DyRu2Ge2 (I4/mmm) was studied in DFT-r2SCAN, where its nearest-neighbour bond length d(Ru–Ge) equals 2.42 Å and its nearest-neighbour bond length d(Dy–Ru) equals 3.23 Å.
Within r2SCAN+rVV10, NH₄AgMoS₄ (I4̄) is found to have a nearest-neighbour bond length d(N–H) of 1.03 Å, a nearest-neighbour bond length d(Mo–S) of 2.21 Å and a nearest-neighbour bond length d(Ag–S) of 2.52 Å.
Within DFT-r2SCAN, Ba₂SbO₂Se₂ (I4/mmm) is found to have a nearest-neighbour bond length d(Sb–O) of 2.23 Å, a nearest-neighbour bond length d(Sb–Se) of 2.74 Å and a nearest-neighbour bond length d(Ba–O) of 2.99 Å.
Within DFT-r2SCAN, SrCuRuO6 (C2) is found to have a nearest-neighbour bond length d(Ru–O) of 1.75 Å, a nearest-neighbour bond length d(Cu–O) of 1.79 Å and a nearest-neighbour bond length d(Sr–O) of 2.47 Å.
ordered PdGe₀.₅Si₀.₅ (Pmc2₁) was studied in DFT-r2SCAN, where its nearest-neighbour bond length d(Pd–Si) equals 2.42 Å and its nearest-neighbour bond length d(Pd–Ge) equals 2.49 Å.
Within r2SCAN+rVV10, Rb3YCl6 (C2/c) is found to have a nearest-neighbour bond length d(Y–Cl) of 2.60 Å and a nearest-neighbour bond length d(Rb–Cl) of 3.18 Å.
Cs2TlInI4 (P2/m) was studied in r2SCAN+rVV10, where its nearest-neighbour bond length d(In–I) equals 3.51 Å, its nearest-neighbour bond length d(Tl–I) equals 3.52 Å and its nearest-neighbour bond length d(Cs–I) equals 3.79 Å.
Within r2SCAN+rVV10, the lanthanum ruthenium telluride La₃RuTe₂ (I4/mmm) is found to have a nearest-neighbour bond length d(La–Ru) of 2.60 Å and a nearest-neighbour bond length d(La–Te) of 3.26 Å.
zeta-Sn₃Cu₁₀ (P6₃/m) was studied in DFT-r2SCAN, where its minimum Cu–Cu interatomic distance equals 2.54 Å and its nearest-neighbour bond length d(Cu–Sn) equals 2.64 Å.
AgGaS2 (Pmn21) was studied in DFT-r2SCAN, where its nearest-neighbour bond length d(Ga–S) equals 2.16 Å and its nearest-neighbour bond length d(Ag–S) equals 2.51 Å.
Within r2SCAN+rVV10, K2CeCl8 (C2/m) is found to have a minimum Cl–Cl interatomic distance of 2.06 Å, a nearest-neighbour bond length d(Ce–Cl) of 2.63 Å and a nearest-neighbour bond length d(K–Cl) of 3.05 Å.
intermetallic NdPdTl (P6̄2m) was studied in DFT-r2SCAN, where its nearest-neighbour bond length d(Pd–Tl) equals 2.85 Å and its nearest-neighbour bond length d(Nd–Pd) equals 3.10 Å.
Within DFT-r2SCAN, intermetallic Mg₃Zn₂Sn (P4/mmm) is found to have a nearest-neighbour bond length d(Mg–Zn) of 2.80 Å and a nearest-neighbour bond length d(Mg–Sn) of 3.18 Å.
Within DFT-r2SCAN, ZnNa₂B₆O₁₁ (C2/c) is found to have a nearest-neighbour bond length d(B–O) of 1.34 Å, a nearest-neighbour bond length d(Zn–O) of 1.87 Å and a nearest-neighbour bond length d(Na–O) of 2.39 Å.
Within DFT-r2SCAN, Ca4HfNb3N8 (R-3m) is found to have a nearest-neighbour bond length d(Nb–N) of 2.18 Å, a nearest-neighbour bond length d(Hf–N) of 2.21 Å and a nearest-neighbour bond length d(Ca–N) of 2.42 Å.
intermetallic BaAu₅In (I4̄m2) was studied in DFT-r2SCAN, where its nearest-neighbour bond length d(Au–In) equals 2.79 Å, its minimum Au–Au interatomic distance equals 2.82 Å and its nearest-neighbour bond length d(Ba–Au) equals 3.21 Å.